hafnium zirconium oxide (Hf3ZrO8) (P1, no. 1) | revPBE (remark: doubtful: it includes the strain energy of another functional's geometry) | alloy formation enthalpy from the P21/c parent compounds HfO2 and ZrO2 0.409 meV/atom